DFT results

Compound; System; Theory; Remark; log10 k_des (s⁻¹) at 200 °C; log10 k_des (s⁻¹) at 300 °C; log10 k_des (s⁻¹) at 400 °C
Pt(CH₂CHCH₂)₂* on Si-terminated PtSi(011) (setting with b < a < c); -; detailed balance with unit sticking on rev-vdW-DF2; this method missed its lab check on binding energies; -22.7; -15.7; -10.8
CH₃C(CH₂)NH₂* on Al-terminated θ-CuAl₂(001); -; detailed balance with unit sticking on optB88-vdW//rev-vdW-DF2; the same calculation in rev-vdW-DF2 missed its lab check on binding energies; -0.7; 2.7; 5.1
BF₃ on W(110); -; detailed balance with unit sticking on optB88-vdW//rev-vdW-DF2; the same calculation in rev-vdW-DF2 missed its lab check on binding energies; 9.9; 11.0; 11.7
IrF4 adsorbed on Al/Ir-terminated IrAl(110); -; detailed balance with unit sticking on optB88-vdW//rev-vdW-DF2; the same calculation in rev-vdW-DF2 missed its lab check on binding energies; -37.5; -27.8; -21.0
NO adsorbed on Si-terminated tetragonal WSi2(112); -; detailed balance with unit sticking on RPBE//rev-vdW-DF2; "the same calculation in rev-vdW-DF2 missed its lab check on binding energies; the surface itself rearranges"; -2.0; 1.3; 3.7
NHNH adsorbed on Ni(111); -; detailed balance with unit sticking on RPBE//rev-vdW-DF2; the same calculation in rev-vdW-DF2 missed its lab check on binding energies; 7.8; 9.4; 10.6
ring-closed C(CH₂CH₃)(SiH₃)CHCHCHCH adsorbed on the silicon-terminated (111) face of CoSi₂; -; detailed balance with unit sticking on r²SCAN+rVV10//rev-vdW-DF2; the same calculation in rev-vdW-DF2 missed its lab check on binding energies; 11.1; 12.0; 12.7
Ru(dmbd)(CO)3 adsorbed on Ru/Si-terminated CsCl-type RuSi(110); dmbd: 2,3-dimethylbutadiene; detailed balance with unit sticking on rev-vdW-DF2; this method missed its lab check on binding energies; 9.4; 10.8; 11.8
Al-terminated RuAl(100) with an adsorbed F atom; -; detailed balance with unit sticking on optB88-vdW//rev-vdW-DF2; the same calculation in rev-vdW-DF2 missed its lab check on binding energies; -48.7; -37.7; -30.0
RhCl₃ adsorbed on the Al/Rh termination of RhAl(110); -; detailed balance with unit sticking on optB88-vdW//rev-vdW-DF2; "the same calculation in rev-vdW-DF2 missed its lab check on binding energies; some starts fell apart, so it may be short-lived"; -30.3; -21.9; -16.1
CH₃NH₂ adsorbed on the N/Ti termination of TiN(100); -; detailed balance with unit sticking on r²SCAN+rVV10//rev-vdW-DF2; the same calculation in rev-vdW-DF2 missed its lab check on binding energies; 5.7; 7.5; 8.8
Hacac on Pt(111); Hacac: acetylacetone (enol); detailed balance with unit sticking on rev-vdW-DF2; this method missed its lab check on binding energies; 6.7; 8.9; 10.4
Mo((CH3)3CN)2Cl2 adsorbed on Mo(110); -; detailed balance with unit sticking on rev-vdW-DF2; "this method missed its lab check on binding energies; some starts fell apart, so it may be short-lived"; -38.9; -28.6; -21.4
HMe-amd adsorbed on Si-terminated MnP-type RhSi(011) (axes b < a < c); HMe-amd: N,N'-dimethylacetamidine; detailed balance with unit sticking on rev-vdW-DF2; this method missed its lab check on binding energies; -3.5; 0.1; 2.7
AlBr₂Cl adsorbed on the Al-terminated (110) surface of γ-TiAl; -; detailed balance with unit sticking on optB88-vdW//rev-vdW-DF2; the same calculation in rev-vdW-DF2 missed its lab check on binding energies; -4.2; -0.5; 2.0
Hacac on Ru(0001); Hacac: acetylacetone (enol); detailed balance with unit sticking on optB88-vdW//rev-vdW-DF2; the same calculation in rev-vdW-DF2 missed its lab check on binding energies; 1.2; 4.4; 6.6
BH₃ on Ir(211); -; detailed balance with unit sticking on optB88-vdW//rev-vdW-DF2; "the same calculation in rev-vdW-DF2 missed its lab check on binding energies; some starts fell apart, so it may be short-lived"; -7.2; -3.1; -0.2
IrCl₃* on Si-terminated IrSi(011) (setting with b < a < c); -; detailed balance with unit sticking on RPBE//rev-vdW-DF2; "the same calculation in rev-vdW-DF2 missed its lab check on binding energies; a bond is so stretched that an adsorbate may be little more than its pieces; some starts fell apart, so it may be short-lived"; -16.8; -10.8; -6.6
MoOCl3 adsorbed on Mo/Si-terminated tetragonal MoSi2(110); -; detailed balance with unit sticking on RPBE//rev-vdW-DF2; the same calculation in rev-vdW-DF2 missed its lab check on binding energies; -8.6; -3.8; -0.4
CHCOH on Cu(111); -; detailed balance with unit sticking on RPBE//rev-vdW-DF2; the same calculation in rev-vdW-DF2 missed its lab check on binding energies; 6.4; 8.3; 9.7
atomic Br adsorbed on Si-terminated C49-TiSi2(021) (axes a < c < b); -; detailed balance with unit sticking on r²SCAN+rVV10//rev-vdW-DF2; the same calculation in rev-vdW-DF2 missed its lab check on binding energies; -21.6; -15.3; -10.9
CH₃CCH adsorbed on the Al/Sc termination of Al₃Sc(111); -; detailed balance with unit sticking on r²SCAN+rVV10//rev-vdW-DF2; the same calculation in rev-vdW-DF2 missed its lab check on binding energies; -7.5; -3.2; -0.3
SiF2 adsorbed on Si-terminated NbSi2(10-12); -; detailed balance with unit sticking on rev-vdW-DF2; this method missed its lab check on binding energies; -1.8; 1.3; 3.4
SiBrCl₃ adsorbate on the Si termination of HfSi(210) (axis convention b < c < a); -; detailed balance with unit sticking on optB88-vdW//rev-vdW-DF2; the same calculation in rev-vdW-DF2 missed its lab check on binding energies; 8.3; 9.6; 10.5